First-principles data

Sr<sub>7</sub>LaGe<sub>2</sub>V<sub>6</sub>O<sub>24</sub> (R-3m, rhombohedral) was studied in GGA-PBEsol (remark: the magnetic order is undecided), where its magnetization M equals 0.00 μ_B/atom.